Calculated properties

AM05 run on Be2Br5ClRb2 in Cm (remark: doubtful: it includes the strain energy of another functional's geometry) finished: energy of mixing from RbBeCl3 and RbBeBr3 in the Cmc21 structure = -0.410 meV/atom